Simulation summary

Ti2Ta5Nb [I4/mmm], neutral Ta-on-Ti antisite, 32-atom cell, from the pure elements by DFT-HSE06 (remark: doubtful: it includes the strain energy of another functional's geometry) => formation energy -0.33 eV
ordered Sc0.125In0.875N [C2/m], neutral V_N center (site 1 of 4), relative to the pure elements, supercell of 32 atoms by DFT-PBEsol => formation energy 1.94 eV
CrGa4 [Im-3m], neutral Cr_Ga center, 25-atom supercell, Ga-rich conditions by DFT-r2SCAN (remark: doubtful) => formation energy 2.57 eV
Ta5Nb4Pd [P4/mmm], neutral V_Ta center (next to 8 Nb and 6 Ta), relative to the pure elements, supercell of 40 atoms by DFT-PBEsol => formation energy 3.24 eV